Simulation summary

| crystal | method | remark | result |
|---|---|---|---|
| rock-salt MgO (100) grown on cubic PbSe (100) | r2SCAN+rVV10 | - | ideal work of separation 0.49 J m-2; shortest film–substrate distance 3.06 angstrom; potential step due to the interface dipole 0.08 eV |
| hexagonal Al5C3N (0001) grown on cuprite Cu2O (111) | r2SCAN+rVV10 | - | ideal work of separation 1.53 J m-2; shortest film–substrate distance 1.86 angstrom; potential step due to the interface dipole -0.66 eV |
| cubic BeS (110) grown on hexagonal Si3N4 (10-10) | r2SCAN+rVV10 | - | ideal work of separation 1.18 J m-2; shortest film–substrate distance 1.60 angstrom; potential step due to the interface dipole 0.00 eV |
| Zn (0001) on a B-ended TiB2 (0001) substrate | r2SCAN+rVV10 | - | ideal work of separation 2.59 J m-2; work of adhesion W_ad (at most 2γ_metal) 1.15 J m-2; contact angle 0 °; interfacial separation 2.04 angstrom |
| zinc-blende BeTe (110) grown on tetragonal AlGaAs2 (112) [zincblende (110)], coincidence cell 2 | r2SCAN+rVV10 | - | work of separation W_sep 1.47 J m-2; shortest cross-interface distance d_min 2.22 angstrom; interface dipole barrier -0.11 eV |
| Pb (111) on a MoSi2 (001) substrate | r2SCAN+rVV10 | - | ideal work of separation 1.45 J m-2; work of adhesion W_ad (at most 2γ_metal) 0.93 J m-2; contact angle 0 °; interfacial separation 2.25 angstrom |
| Ta(110) on AlF3(11−20) (rhombohedral trifluoride structure) | r2SCAN+rVV10 | this method failed a lab check: a work of adhesion's change between two substrates | ideal work of separation 0.74 J m-2; work of adhesion W_ad (at most 2γ_metal) 0.74 J m-2; contact angle 138 ° |
| cubic Si (100) grown on orthorhombic Sr2Si (100) | r2SCAN+rVV10 | - | ideal work of separation 2.11 J m-2; shortest film–substrate distance 2.43 angstrom; potential step due to the interface dipole 2.67 eV |
| tetragonal FeNi (101) grown on hexagonal Cd (0001) | r2SCAN+rVV10 | - | ideal work of separation 2.22 J m-2; shortest film–substrate distance 2.55 angstrom; contact potential 1.05 eV |
| hexagonal NiAs (10-10) grown on orthorhombic BaSiO3 (001) | r2SCAN+rVV10 | this method failed a lab check: work of separation | ideal work of separation 0.42 J m-2 |
| α-SrTa2O6 (101) grown on cubic LiI (111) | r2SCAN+rVV10 | - | ideal work of separation 1.02 J m-2; shortest film–substrate distance 1.85 angstrom; potential step due to the interface dipole -1.79 eV |
| tetragonal MnO2 (110) grown on tetragonal InGaSb2 (100) [zincblende (110)] | r2SCAN+rVV10 | - | ideal work of separation 1.54 J m-2; shortest film–substrate distance 1.88 angstrom; potential step due to the interface dipole 2.22 eV |
| hexagonal MgB2 (0001) grown on wurtz-stannite Cu2HgSiS4 (010) | r2SCAN+rVV10 | this method failed a lab check: work of separation | ideal work of separation 1.04 J m-2 |
| tetragonal InGaAs2 (001) [zincblende (100)] grown on monoclinic Al2O3 (100) | r2SCAN+rVV10 | - | ideal work of separation 0.47 J m-2; shortest film–substrate distance 2.16 angstrom; potential step due to the interface dipole 0.91 eV |
| Mg (0001) on a diamond-type C (111) substrate | r2SCAN+rVV10 | this method failed its lab check | ideal work of separation 0.90 J m-2; work of adhesion W_ad (at most 2γ_metal) 0.90 J m-2; contact angle 69 ° |
| tetragonal Ta2Ni (101) grown on C49 ZrSi2 (021) | r2SCAN+rVV10 | - | ideal work of separation 4.15 J m-2; shortest film–substrate distance 2.14 angstrom; contact potential -0.48 eV |
| Cmcm MgTi2O5(110) on Pnma SrCO3(101) | r2SCAN+rVV10 | - | ideal work of separation 0.77 J m-2; shortest film–substrate distance 1.99 angstrom; potential step due to the interface dipole 0.20 eV |
| orthorhombic Co2Si (001) grown on cubic Laves phase ZrW2 (111) | r2SCAN+rVV10 | - | ideal work of separation 5.74 J m-2; shortest film–substrate distance 2.39 angstrom; contact potential -0.36 eV |
| Pt (111) on a Sc2Si2O7 (110) substrate | r2SCAN+rVV10 | this method failed a lab check: a work of adhesion's change between two substrates | ideal work of separation 0.87 J m-2; work of adhesion W_ad (at most 2γ_metal) 0.87 J m-2; contact angle 126 ° |
| tetragonal SmSF (001) grown on cubic KMgF3 (100) | r2SCAN+rVV10 | - | ideal work of separation 0.63 J m-2; shortest film–substrate distance 2.64 angstrom; potential step due to the interface dipole -0.23 eV |
| Cu (001) on a Ti-ended Ti3SiC2 (0001) substrate | r2SCAN+rVV10 | - | ideal work of separation 4.23 J m-2; work of adhesion W_ad (at most 2γ_metal) 4.04 J m-2; contact angle 0 °; interfacial separation 2.13 angstrom |
| K (110) on a layered boron nitride-type BN (0001) substrate | r2SCAN+rVV10 | this method failed its lab check | ideal work of separation 0.15 J m-2; work of adhesion W_ad (at most 2γ_metal) 0.15 J m-2; contact angle 84 ° |
| 2L-Nb2GeTe4 | r2SCAN+rVV10 | this method failed a lab check: work of separation | W_sep 0.315 J m-2 |
| F-43m InSb(110) on Pbcn AlTaO4(010) | r2SCAN+rVV10 | - | ideal work of separation 0.47 J m-2; shortest film–substrate distance 2.38 angstrom; potential step due to the interface dipole -0.10 eV |